- monoclinic TiNb₅C₆ (space group C2/m, No. 12): DFT-r2SCAN bulk modulus B 304 GPa